Calculated properties

Hf4NbN5 in R-3m; GGA-PBEsol; density of states N(E) averaged over approximately EF ± 0.4 eV: 0.305 states/eV per atom
TiIn in P-6m2, (11-20) surface, 9.3 Å film; GGA-PBEsol; net magnetic moment μ: 0.02 μB per atom
Heusler VCo2Sn, antimony on the tin site (Sb_Sn), sublattice concentration 1/8; GGA-PBEsol; substitution energy: 0.29 eV
ScBi2AlO6 in R3; GGA-PBEsol; Hill shear modulus: 61.07 GPa; Hill-averaged Young's modulus: 156.9 GPa; elastic tensor component C11: 247.5 GPa; elastic tensor component C12: 124.7 GPa
MnZn in Pm-3m; DFT-LDA; density of states N(E) averaged over approximately EF ± 0.2 eV: 0.557 states/eV per atom; mean Fermi speed: 3.256 10⁵ m/s; electron spin polarization in an energy window around EF: -2.36 %; largest local spin magnetic moment μ_spin: 3.046 μ_B; vs expt.: Mn0.50Zn0.50 (alloy, β1, CsCl type, Pm-3m): ordered moment = 3.4 μB (for Mn, canted, total Mn moment, neutron diffraction)
sellaite (magnesium fluoride), (110) surface, film 16.4 angstroms in thickness; DFT-LDA; electron affinity χ: 3.36 eV
HfZr2N3 in P-3m1; vdW-DF-C09; density of states N(E) averaged over approximately EF ± 0.2 eV: 0.293 states/eV per atom
BaSrCa4F12 in C2/m; PBE+D3(BJ) (remark: doubtful); hole eff. mass (directional harmonic avg.): 2.548 m0
Al2NP in P3m1; GGA-PBE; softest optical mode frequency at q = 0 (negative if unstable): 146.5 1/cm
ordered GaP0.8As0.2 in Imm2; PW91 (remark: doubtful: it includes the strain energy of another functional's geometry); formation energy per atom: -0.40 eV/atom
ordered In0.5Al0.5N in P3m1, magnesium on the aluminum site (Mg_Al) (site 1 of 3), sublattice concentration 1/9; GGA-PBEsol; lattice parameter a: 3.323 Å; c: 16.34 Å; mean dopant-site bond length (CN = 4): 2.126 Å; relative variation of the volume per atom: 0.856 %
ScAlN2 in C2/m, (010) surface, 7.6 Å film; BLYP; electron affinity χ: 2.60 eV
Al2CTe(11-20) in R3m, film 7.2 angstroms in thickness; DFT-LDA; theoretical Eg^dir: 0.849 eV
β-H2CdO2, silver on the cadmium site (Ag_Cd), 1 in every 6, with +1% equibiaxial strain parallel to (0001) in the ordered crystal's frame; SCAN; total spin magnetic moment of the cell: 1 μ_B; largest local spin magnetic moment μ_spin: 0.494 μ_B
NbMo5 in Cmmm; PET-OMAD-S (machine-learned potential) (remark: without LO-TO splitting); highest optical phonon frequency at Γ: 260 1/cm
DyMn2Si2(100) in I4/mmm, film 3.9 angstroms in thickness; GGA-PBEsol; net magnetic moment μ: 2.06 μB per atom